First-principles data

We ran r2SCAN on polar orthorhombic (Pca21) Hf0.75Zr0.25O2 with Ga on 6.25% of the cation sites and compensating vacancies on 1.56% of the O sites (stress-free, one quasi-random Hf23Zr7Ga2O63 cell, uniform polarization reversal with the polar and spacer layers swapping roles) (remark: not checked against measurements) and found that its ΔE(reversed − initial), same dopant site occupancy is 19.5 meV per formula unit and its P_s = ΔP/2 along the c axis is 43.5 μC/cm2.
When Ce-doped polar orthorhombic HfO2 (Pca2₁) with Ce on 6.25% of cation sites ((001) film at +1% biaxial strain, one quasi-random Hf30Ce2O64 cell, uniform polarization reversal through the tetragonal structure) is calculated with PBEsol (remark: not checked against measurements; the tetragonal structure is distorted), the ΔE(reversed − initial), same dopant site occupancy is 2.8 meV per formula unit and the P_s = ΔP/2 along the c axis is 48.5 μC/cm2.
We ran LDA on polar orthorhombic (Pca21) Hf0.5Zr0.5O2 with Sc on 3.12% of the cation sites and H on 1.56% of the anion sites (stress-free, one quasi-random Zr16Hf15ScO63H cell, uniform polarization reversal with the polar and spacer layers swapping roles) (remark: not checked against measurements) and found that its ΔE(reversed − initial), same dopant site occupancy is 9.8 meV per formula unit and its P_s = ΔP/2 along the c axis is 55.8 μC/cm2.
We ran PBEsol on polar orthorhombic (Pca21) HfO2 with Al on 12.5% of the cation sites and compensating vacancies on 3.12% of the O sites ((111) film at -2% biaxial strain, one quasi-random Hf28Al4O62 cell, uniform polarization reversal with the polar and spacer layers swapping roles) (remark: not checked against measurements; a more distorted form of the stress-free polar phase is lower) and found that its ΔE(reversed − initial), same dopant site occupancy is -21.5 meV per formula unit and its P_s = ΔP/2 along the c axis is 38.9 μC/cm2.